{"formula": "AlCo2Mo", "sg": "No. 225", "xc": "PET-OMat-S (machine-learned potential)", "lowest optical phonon at the zone centre (negative if imaginary) [cm⁻¹]": 184.8}
{"formula": "Al2GaHf", "sg": "No. 22", "xc": "DFT (LDA)", "density of states within about 0.4 eV of the Fermi level [states/eV per atom]": 0.326}
{"formula": "Co4Mn2Ni8PdPt", "sg": "No. 121", "xc": "DFT (PBEsol)", "density [g/cm³]": 10.35, "mean distance to the nearest neighbour [Å]": 2.483, "lattice constant a [Å]": 5.018, "lattice constant c [Å]": 14.22, "mean distance from Pd to its 12 nearest neighbours [Å]": 2.532, "mean distance from Pt to its 12 nearest neighbours [Å]": 2.532}
{"formula": "CdLi4P2", "sg": "No. 166", "xc": "PBEsol+D3", "calculated widest gap near the Fermi level [eV]": 0.595, "calculated gap between filled and empty levels [eV]": 0.595}
{"formula": "V3Mo3Sb2", "sg": "R32", "case": "(10-10) surface, 4.1 Å film", "xc": "PET-OMAD-S (machine-learned potential)", "surface energy [J/m2]": 1.9}
{"formula": "Pd", "sg": "Fm-3m", "case": "As substituting for Pd, 1 in 27", "xc": "HSEsol", "density of states within about 0.4 eV of the Fermi level [states/eV per atom]": 1.145}
{"formula": "AgAuLiO4P", "sg": "No. 82", "xc": "DFT (r2SCAN)", "electron effective mass [m_e]": 0.51}
{"formula": "GeMg2O4", "sg": "No. 55", "case": "(010) facet, 9.0 Å film", "xc": "MS-PBEl", "electron affinity [eV]": 2.9}